DFT results

Compound	Space group	Theory	Result
Ti3Ta2C5	Immm, #71	PET-OMat-S (machine-learned potential)	atomic volume 11 Å³/atom
Pd2AuTe6	P-31m	PET-OMAD-S (machine-learned potential)	bulk elastic modulus 73 GPa